Simulation summary

## BeSnBi<sub>2</sub> [P3m1, No. 156]
r2SCAN+rVV10 results
E<sub>form</sub>: 0.10 eV atom⁻¹